Calculated properties

- ilmenite-type CuVO3 (space group R-3, no. 148), under uniaxial strain of +3% in the [0001] direction: LDA theoretical direct gap Eg,dir 0.747 eV